Computed values

Task: estimate the HSE result for hexagonal Y$_3$NiCu$_2$Al$_3$ in P-62m, #189.
Answer: calculated band gap 0.0 eV

Task: estimate the HSE result for Nb3W5 in I-4m2.
Answer: calculated band gap 0.0 eV

Q: What does SCAN give for trigonal Ba$_3$SrTaNbSe$_9$ in P3m1, #156?
A: The calculated band gap is 0.3 eV.

Q: What does HSE give for Rb3ClBr2 in P-3m1 (on the lattice of Cs3ClBr2)?
A: The calculated band gap is 5.1 eV.

Q: What does AM05 give for LaIn2 in Imma?
A: The calculated band gap is 0.0 eV.

Q: What does HISS give for VSi2 in Fddd?
A: The calculated band gap is 0.0 eV.
In the lab, VSi2 (P6222) shows a band gap of 0 eV (a metal, no gap).

Q: What does LDA give for orthorhombic Mn$_2$CoSn$_3$ in Cmmm, #65?
A: The calculated band gap is 0.0 eV.

Task: estimate the GW (G0W0@HSE06) result for CaZn2PBr3 in Pm.
Answer: calculated band gap 3.6 eV

Q: What does HSE give for tetragonal In$_5$GaSb$_6$ in P-4m2, #115?
A: The calculated band gap is 0.3 eV.

Q: What does HSE give for trigonal MgCd$_2$S$_3$ in P-3m1, #164 ((0001) biaxial strain, ε = +3%)?
A: The calculated band gap is 1.8 eV.

Task: estimate the HSE result for Mg2HgZn3Te6 in P3m1.
Answer: calculated band gap 1.4 eV

Q: What does GGA-PBEsol give for Ag2CuTaTe4 in P-42m, No. 111 (at a pressure of 3 GPa)?
A: The calculated band gap is 0.9 eV.